At the r²SCAN+rVV10 level, a single Co adatom on C-covered Cu(100) (θ_C = 0.25 ML) (remark: the added element's arrangement is assumed) shows a shortest distance to an C atom at the most stable adsorption site of 1.88 Å, an adatom z coordinate at its ground-state site, with the clean surface's topmost atom at z = 0 of 1.34 Å, a Bader charge q in the most favorable site of 0.46 e and an absolute value of the Hirshfeld-projected spin moment on the adatom, most stable site of 2.01 μ_B.